Simulation summary

We ran HSE06 (partly with r²SCAN force constants) + T-matrix and Boltzmann transport on interstitial Fe in zinc-blende ZnSe (F-43m) (charge +1, 3 unpaired electrons, no free-carrier scattering, 1e20 defects/cm³) (remark: the same calculation in r2SCAN missed its lab check on dopants that give free carriers; the defect's scattering is probably a little low; leaves out scattering by the defect's spin or reorientation) and found that its average phonon-defect scattering rate at 0.5 THz is 0.056 ns⁻¹, its average phonon-defect scattering rate at 1 THz is 1.6 ns⁻¹, its average phonon-defect scattering rate at 1.5 THz is 22 ns⁻¹, its average phonon-defect scattering rate at 2 THz is 44 ns⁻¹ and its average phonon-defect scattering rate at 3 THz is 44 ns⁻¹.

When a zinc dopant on an aluminum site (Zn_Al) in OsAl (Pm-3m, No. 221) (Δμ_i ≤ 0 and vacancy E_f ≥ 0 as the only bounds on the rich limits, no limits from other compounds) is calculated with PBEsol on r²SCAN geometries (remark: not checked against measurements), the Zn impurity formation energy in the Os-rich limit, referenced to bulk Zn is 0.96 eV and the Zn impurity formation energy in the Al-rich limit, referenced to bulk Zn is 1.67 eV.

We ran LAK on r²SCAN geometries on a Ga atom (neighbours O at 1.81, 1.82 and 1.87 Å; nearest metal Ga at 2.80 Å; 1.83 Å from the defect) with the most spin in its sphere at an O vacancy with one H 2.5 Å away (charge 0; as H on metal; the missing O was bonded to 2 Ga and 1 Zn; the metals nearest to the vacant site are Ga at 1.7 Å, Ga at 1.8 Å, Zn at 2.4 Å, Ga at 2.9 Å and Ga at 3.1 Å) in amorphous Ga-Zn oxide (Ga:Zn = 5:1) (remark: not checked against measurements; a learned potential made the glass; the isotropic part lacks core polarization; this form is never the stable one in HSE06) and found that its A_iso(⁶⁹Ga) is 1144 MHz, its smallest-magnitude principal value of the ⁶⁹Ga hyperfine tensor is 1069 MHz, its ⁶⁹Ga HFC tensor principal value of intermediate magnitude is 1070 MHz and its ⁶⁹Ga hyperfine coupling A_zz (largest-magnitude principal value) is 1292 MHz.

When the recoil ejection of GeH2SiF3 from the surface of Si0.5Ge0.5(100)-(2×1):H surface (initially one H per dimer atom) with HF added at a coverage of 4.9 nm⁻² (4.507 eV center-of-mass recoil of GeH2SiF3 along the outward normal, with its Ge atom 1.66 Å below the highest atom and 1 Ge-Si bond to the substrate, cell area 1.22 nm², T = 0 K, one trajectory) is calculated with r²SCAN molecular dynamics (remark: may be off, as the trajectory didn't conserve energy well), the force pulling the GeH2SiF3 fragment back toward the surface at 625.3 fs is -0.44 eV/Å, the force pulling the GeH2SiF3 fragment back toward the surface at 712.3 fs is -0.03 eV/Å and the force pulling the GeH2SiF3 fragment back toward the surface at 790.3 fs is 0.02 eV/Å.

When the SiH3SiH2–H bond-breaking step Si2H6* → SiH3SiH2* + H* on Si-terminated t-MoSi2(112) with 9.7 CO nm⁻² preadsorbed (A = 1.24 nm²) is calculated with rev-vdW-DF2 (remark: the layer has a lower arrangement that the search missed; the surface itself rearranges; the layer rearranges into a higher form than its reference, and a lower one may exist; may include a further rebuilding of the surface; a lower path may have been missed), the Si-H bond length in the transition state (breaking bond) is 1.71 Å, the modulus of the imaginary harmonic frequency of the transition structure on a rigid slab is 104 cm^-1, the Bader charge on the adsorbate in the transition state (net) is -0.02 e and the ZPE correction to E_a,fwd is -0.05 eV.

We ran HSE06 on r²SCAN+rVV10 geometries on polar orthorhombic (Pca21) HfO2 with Sr on 6.25% of the cation sites and Ta on 12.5% of the cation sites (zero pressure, single Hf26Ta4Sr2O64 SQS realization, lowest switching path found with all atoms free to move independently, 32 f.u.) (remark: not checked against measurements; the saddle is unconfirmed) and found that its polarization reversal barrier is 3.4 meV per formula unit.

We ran HSE06 on r²SCAN geometries (VASP) on Li interstitial at the (0001) I2 stacking fault in CdSe (P63mc, No. 186) (charge state +1) (remark: not checked against measurements; uncertain by about 0.01 eV from the potential step across the fault) and found that its minimum segregation energy over sites in the planar fault, for the side of the polar fault on which the defect has the lower energy, negative if bound to the fault is -0.178 eV.

When O vacancy with added H near the amorphous SiO2/amorphous InGaZnO4 interface (model 2) (0.4 Å into the a-SiO2 from interface 1) is calculated with r²SCAN (remark: one site in one model; not checked against measurements), the binding energy E_b referenced to an isolated H atom, positive for a bound state, with the defect charge unchanged at -1 is 2.89 eV.

When the reaction Te-O + H2O → Te-OH + H-O of one molecule with one Te-O bond in amorphous TeO2 (at the bond with the lowest transition state found) is calculated with r²SCAN on r²SCAN+rVV10 geometries (remark: barely checked against measurements; a learned potential made the glass; probably about 0.2 eV too low, to judge by coupled cluster on molecules; the molecule may have easier ways to react; a higher saddle may lie on the way; includes the molecule's move from another atom, where it may react more easily), the reaction barrier measured from the molecule's most stable state beside the bond is 0.66 eV.

We ran HSE06 on r²SCAN geometries on a Zn atom (bonded to 4 O; 3.61 Å from the defect) at an O vacancy (charge +2; the missing O was bonded to 1 Ga and 2 Zn; nearest metals Zn at 2.2 Å, Zn at 2.3 Å, Ga at 2.7 Å, Ga at 3.1 Å and Zn at 3.3 Å) in amorphous GaZnO_x (Ga/Zn = 1/5) (remark: such values missed their lab check; a learned potential made the glass; includes a lasting rearrangement of the glass) and found that its ⁶⁷Zn quadrupole coupling C_Q (eQV_zz/h) is 26.6 MHz.

When an In atom (with a share of the trapped electrons; neighbours O at 2.11, 2.30, 2.44 and 2.55 Å; nearest metal Ga at 2.75 Å; 3.47 Å from the defect) at interstitial H (charge -1; as a hydroxyl; nearest metals Ga at 2.5 Å, Zn at 2.7 Å, In at 2.7 Å, Ga at 3.0 Å and In at 3.0 Å) in a-InGaZnO (In:Ga:Zn = 1:4:1) is calculated with LAK on r²SCAN geometries (remark: such values missed their lab check, which had only other elements; a learned potential made the glass; it may ionize in a larger cell; metals trap two of the electrons, and in HSE06 such forms are almost never as stable as charge +1; includes a lasting rearrangement of the glass), the C_Q (e²qQ/h) of ¹¹⁵In is -412 MHz and the asymmetry η_Q of the quadrupole coupling tensor is 0.68.

When an O vacancy (charge +2; 6.7 Å into the amorphous Al2O3 from the interface; nearest its centre are Al at 2.2 Å, O at 2.3 Å and O at 2.5 Å) in a stack of Al2O3-on-silicon system with (001) substrate orientation is calculated with PBEsol on HSE06 geometries (remark: atoms' shifts narrowly missed their lab check; one small model of the interface; includes a wider rearrangement of the stack; atoms move off their sites), the initial-state ΔBE(O 1s) due to the defect (single atom, higher ΔBE of 2 site types 3.1 Å from defect center) is 0.70 eV, the initial-state Al 2p binding energy shift due to the defect, for a single atom 3.1 Å from the defect centre is 0.94 eV, the initial-state Al 2p binding energy shift due to the defect, for a single atom 3.2 Å from the defect centre is 1.24 eV and the average initial-state Al 2p BE shift due to the defect for 2 atoms 3.4 Å from its center is 0.49 eV.